orthorhombic LaPtGa$_{3}$ (space group No. 42)
functional: optPBE-vdW
density of states within about 0.4 eV of the Fermi energy: 0.454 states/eV per atom

tetragonal Ta$_{2}$Mo (space group No. 123)
functional: r2SCAN
density of states within about 0.4 eV of the Fermi energy: 0.914 states/eV per atom

orthorhombic Pt$_{2}$SiGe (space group No. 26)
functional: r2SCAN
density of states within about 0.4 eV of the Fermi energy: 0.238 states/eV per atom
Γ-point frequency of the computational cell's topmost phonon branch: 388.5 cm⁻¹
enthalpy of mixing ΔH$_{mix}$ from the Pnma end members PtSi and PtGe: 14.63 meV/atom

monoclinic Pt$_{4}$Pd$_{4}$MgCd (space group No. 12)
functional: r2SCAN
density of states within about 0.4 eV of the Fermi energy: 0.933 states/eV per atom
Γ-point frequency of the computational cell's topmost phonon branch: 298.9 cm⁻¹

V8MoWAl2 (space group I4/mmm)
functional: HSE06
density of states within about 0.4 eV of the Fermi energy: 0.613 states/eV per atom
Γ-point frequency of the computational cell's topmost phonon branch: 375.3 cm⁻¹
enthalpy of mixing ΔH$_{mix}$ from the P4/mmm end members V$_{4}$MoAl and V$_{4}$WAl: 1.366 meV/atom

YScB4 (space group Pmmm), 1 + 1 superlattice
functional: vdW-DF2
density of states within about 0.4 eV of the Fermi energy: 0.327 states/eV per atom
shear modulus (VRH average): 142.6 GPa
VRH Young's modulus: 330.8 GPa
intraband plasma frequency ω$_{p}$ (isotropic average): 4.559 eV
(ρλ)_avg over directions: 12.85 10⁻¹⁶ Ω m²
polycrystalline Poisson's ratio ν (Hill average): 0.160

La3YSc2Se3S3 (space group Cm)
functional: LDA
density of states within about 0.4 eV of the Fermi energy: 0.519 states/eV per atom

tetragonal GeTe$_{2}$ (space group No. 140)
functional: r2SCAN
remark: doubtful
density of states within about 0.4 eV of the Fermi energy: 0.235 states/eV per atom

AgInTeSe (space group P1)
functional: r2SCAN
density of states within about 0.4 eV of the Fermi energy: 0.284 states/eV per atom
shear modulus (VRH average): 19.39 GPa
VRH Young's modulus: 50.79 GPa
Γ-point frequency of the computational cell's topmost phonon branch: 161.0 cm⁻¹
enthalpy of mixing ΔH$_{mix}$ from the R$\bar{3}$m end members AgInSe$_{2}$ and AgInTe$_{2}$: 11.84 meV/atom
polycrystalline Poisson's ratio ν (Hill average): 0.310

tetragonal La$_{3}$Cd$_{2}$ (space group No. 139)
functional: HISS
density of states within about 0.4 eV of the Fermi energy: 0.962 states/eV per atom

tetragonal W$_{2}$CoRu$_{5}$ (space group No. 139)
functional: HISS
density of states within about 0.4 eV of the Fermi energy: 0.575 states/eV per atom
Γ-point frequency of the computational cell's topmost phonon branch: 285.2 cm⁻¹

orthorhombic LaYMn$_{2}$Ru$_{2}$P$_{4}$ (space group No. 21)
functional: r2SCAN
density of states within about 0.4 eV of the Fermi energy: 0.548 states/eV per atom
Γ-point frequency of the computational cell's topmost phonon branch: 449.3 cm⁻¹
enthalpy of mixing ΔH$_{mix}$ from the I$\bar{4}$m2 end members LaMnRuP$_{2}$ and YMnRuP$_{2}$: 20.22 meV/atom

orthorhombic CaMgAgLa (space group No. 44)
functional: LDA
density of states within about 0.4 eV of the Fermi energy: 0.819 states/eV per atom

In4BiN3 (space group P-43m)
functional: r²SCAN+D4
density of states within about 0.4 eV of the Fermi energy: 0.414 states/eV per atom

orthorhombic KInS (space group No. 62)
functional: PBEsol
density of states within about 0.4 eV of the Fermi energy: 0.219 states/eV per atom
shear modulus (VRH average): 11.23 GPa
VRH Young's modulus: 30.14 GPa
polycrystalline Poisson's ratio ν (Hill average): 0.342
aggregate compressional wave velocity V$_{P}$: 3.478 km s⁻¹
shear sound speed (polycrystalline): 1.703 km s⁻¹

CuAl2-type Ta2Ni (space group I4/mcm)
functional: HISS
density of states within about 0.4 eV of the Fermi energy: 0.634 states/eV per atom